Simulation summary

crystal	symmetry	theory	remark	result
Y8Sb4AsSe3	R-3m	r2SCAN+rVV10	-	electrons per atom (filled shells, Y 4d) 2.1; electrons per atom (filled shells, Sb 5s) 1.5; band centre from the Fermi level (filled shells, Sb 5s) -9.83 eV; electrons per atom (filled shells, Sb 5p) 3.9; band centre from the Fermi level (filled shells, Sb 5p) -2.89 eV; electrons per atom (filled shells, As 4s) 1.5
CuV4Se8	F-43m	r²SCAN	-	states at the Fermi level 0.57 per eV per atom
Zr6CoGa2H10	P-62c	r²SCAN	-	log moment slope with log volume 1.13; hydrostatic bulk modulus 131 GPa
La6Co2Bi	Immm	r²SCAN	-	net moment 0.00 μB/atom
Rb3UI2Cl6	C2/m	r2SCAN+U shifted to the HSE06 gap	-	refractive index at 589 nm (at 10° from a) 1.81; refractive index at 589 nm (nearly perpendicular to the ab plane) 1.93; refractive index at 589 nm (along b) 1.88
Mg3In2Al	Cmmm	r²SCAN	-	bulk modulus 51 GPa
MgCu4	I4/m	r²SCAN	-	nearest neighbours (Cu–Cu) 2.50 Å; nearest neighbours (Mg–Cu) 2.63 Å
K2USn2S6	C2/m	r2SCAN+rVV10	-	field gradient Vzz (K) -1.35 ×10²¹ V/m²; field gradient's asymmetry (K) 0.57; quadrupole coupling size (K) 1.97 MHz; highest NQR line (K) 1.04 MHz; field gradient Vzz (Sn) 2.37 ×10²¹ V/m²; field gradient's asymmetry (Sn) 0.34
Sb2SeSI2	Pm	r2SCAN+rVV10	-	energy above hull 34 meV/atom; cohesive energy 2.72 eV/atom; density 5.17 g/cm³; formation energy with spin-orbit coupling -0.325 eV/atom
Ba2Cu3GaSn4	P-4m2	r²SCAN	-	volume 24.1 Å³/atom
ZrNiCu4	F-43m	r²SCAN	-	interband ε2 (3 eV) 17; interband ε2 (5 eV) 6.7
Ba2Mn3O8	C2/m	r2SCAN+U	-	volume 13.6 Å³/atom
Li3CrH6	R-3c	r²SCAN	-	mean Bader basin volume (Li) 3.7 Å³; mean Bader basin volume (Cr) 11.4 Å³; mean Bader basin volume (H) 11.2 Å³
CsHg2UI6	R-3	r2SCAN+U shifted to the HSE06 gap	-	refractive index at long wavelengths 2.11; electronic permittivity 4.45; refractive index at 589 nm 1.74; birefringence at long wavelengths 0.012; birefringence at 589 nm 0.096; onset of direct absorption at 1 per μm 1.70 eV
EuFe2P2	I4/mmm	r²SCAN	metallic, and in good metals electrons carry most of the heat	bulk over shear modulus 1.41; longitudinal sound speed 4.51 km/s; transverse sound speed 2.72 km/s; mean sound speed 3.01 km/s; Debye temperature 352 K; minimum lattice thermal conductivity 0.85 W/(m K)
Ni2CoAl	I4/mmm	r²SCAN	-	log moment slope with log volume 0.65; hydrostatic bulk modulus 191 GPa